According to transition-state theory on ωB97M-V//r²SCAN+rVV10, ethanol adsorbed on amorphous SiO2 with 4.1 OH/nm² (1.45 nm² cell) (remark: not checked against measurements; one patch of a glass that a learned potential made; the slab has a lower form) has an Arrhenius parameter Ea of molecular desorption at 250 °C of 0.86 eV, a log10 of the molecular desorption rate constant in s⁻¹ at 150 °C of 6.7, a log10 of the molecular desorption rate constant in s⁻¹ at 250 °C of 8.7, a log10 of the molecular desorption rate constant in s⁻¹ at 350 °C of 10.0 and a log10 of the molecular desorption rate constant in s⁻¹ at 450 °C of 10.9. At the transition-state theory on HSE06-D3(BJ)//r²SCAN+rVV10 level, Si2H6 adsorbed on amorphous Al2O3 with 7.2 OH/nm² (1.11 nm² cell) (remark: not checked against measurements; includes a surface proton's move; one patch of a glass that a learned potential made; the slab has a lower form) shows an Arrhenius parameter Ea of molecular desorption at 250 °C of 0.64 eV, a log10 of the molecular desorption rate constant in s⁻¹ at 150 °C of 8.3, a log10 of the molecular desorption rate constant in s⁻¹ at 250 °C of 9.8, a log10 of the molecular desorption rate constant in s⁻¹ at 350 °C of 10.8 and a log10 of the molecular desorption rate constant in s⁻¹ at 450 °C of 11.4.